DFT results

| Crystal | Theory | Remark | E$_{step}$ − E$_{terrace}$ (adatom at the lower step edge) [eV] |
|---|---|---|---|
| one Cu adatom at the A step of Ir(111), the step with a square microfacet | PBEsol | - | -0.991 |
| single Cu adatom at a B-type step on Cu(111) | r2SCAN+rVV10 | - | -0.701 |
| single Rh adatom at an Ni-substituted B-type step of Rh(111), with every second edge atom replaced by Ni | r2SCAN+rVV10 | functionals disagree on its spin; the slab's magnetism may be an artefact; the added element's arrangement is assumed | -0.874 |